DFT results

According to DD-RSH-CAM, substitutional bismuth on the germanium site (Bi_Ge) in ordered Ge₁.₅Si₁.₅N₄ (R3, no. 146) (1 out of 6) has a calculated gap between filled and empty levels of 1.734 eV, a net spin moment of the cell of 1 μB and a largest spin moment on one atom of 0.264 μB. According to HSE06 hybrid DFT, a neutral tin monovacancy (V_Sn) in O₇Sn₂Zn₃ (Cmc2₁, no. 36) (48 atoms per supercell) has a calculated gap between filled and empty levels of 1.368 eV, a net spin moment of the cell of 4 μB and a largest spin moment on one atom of 0.783 μB. According to CAM-B3LYP, a neutral nitrogen monovacancy (V_N) (site 3 of 8) in Al₄B₃GaN₈ (Cm, no. 8) (32 atoms per supercell) has a calculated gap between filled and empty levels of 4.168 eV, a net spin moment of the cell of 1 μB and a largest spin moment on one atom of 0.064 μB. According to DFT-LDA, a 2D sheet of Se₂Ta has a calculated gap between filled and empty levels of 0.000 eV. At the HISS level, substitutional arsenic on the sulfur site (As_S) (6-fold site) in Au₂KRbS₂ (Amm2, no. 38) (1 out of 8) shows a calculated gap between filled and empty levels of 1.538 eV, a net spin moment of the cell of 1 μB and a largest spin moment on one atom of 0.369 μB. According to vdW-DF-C09, substitutional antimony on the gallium site (Sb_Ga) (site 1 of 2) in AlGaInP₃ (Pm, no. 6) (1 out of 4) has a calculated gap between filled and empty levels of 0.000 eV. According to HSE06 hybrid DFT, a neutral F interstitial in SrCu2B2O6 (I4/mcm) (44-atom cell) (remark: not the ground state) has a calculated gap between filled and empty levels of 0.294 eV, a net spin moment of the cell of 7 μB and a largest spin moment on one atom of 0.775 μB. At the DFT (PBEsol) level, substitutional iron on the lithium site (Fe_Li) (site 1 of 3) in Li₇O₆Ta (R3, no. 146) (1 out of 28) shows a calculated gap between filled and empty levels of 0.000 eV. According to r2SCAN meta-GGA, substitutional rhodium on the zinc site (Rh_Zn) in Cu₂S₄SnZn (I4̄, no. 82) (1 out of 4) has a calculated gap between filled and empty levels of 0.000 eV. At the r²SCAN+rVV10 level, a neutral lead-on-tellurium antisite defect (Pb_Te) in Pb₄SSe₂Te (Cmmm, no. 65) (32 atoms per supercell) shows a calculated gap between filled and empty levels of 0.000 eV. According to PBE0, substitutional boron on the germanium site (B_Ge) (5-fold site) in post-titanite CaGe₂O₅ (1 out of 8) has a calculated gap between filled and empty levels of 2.818 eV, a net spin moment of the cell of 1 μB and a largest spin moment on one atom of 0.460 μB. According to HSE06 hybrid DFT, a neutral Sr vacancy in SrCa2Pt (Pnma) (32-atom cell) has a calculated gap between filled and empty levels of 0.000 eV. At the r²SCAN+rVV10 level, substitutional lead on the copper site (Pb_Cu) in stannite Cu₂HgSiTe₄ (1 out of 10) shows a calculated gap between filled and empty levels of 0.000 eV. At the HSE06 hybrid DFT level, Cd₂Hg₃Te₇Zn₂ (Cm, no. 8) shows a calculated gap between filled and empty levels of 0.578 eV. According to LDA+U, Sb substituting for V in Cs2VF6 (Fm-3m) (1 in 4) has a calculated gap between filled and empty levels of 0.000 eV. At the HISS level, a neutral Hf interstitial in MnHfF6 (Fm-3m) (32-atom cell) shows a calculated gap between filled and empty levels of 1.936 eV, a net spin moment of the cell of 24 μB and a largest spin moment on one atom of 4.457 μB.